Calculated properties

crystal  system  method  remark  C_Q(¹⁷O) [MHz]
a-InGaZnO4 obtained at a quenching rate of 3 K ps⁻¹  O atom (bonded to 1 Ga and 2 Zn; 2.67 Å from the defect) at interstitial H (charge -1; as H on metal; nearest metals Zn at 1.8 Å, In at 1.9 Å, Zn at 2.5 Å, In at 3.4 Å and Zn at 3.5 Å)  LAK on r²SCAN geometries  such values missed their lab check; a learned potential made the glass; usually not the lowest form at this charge; includes a lasting rearrangement of the glass  5.64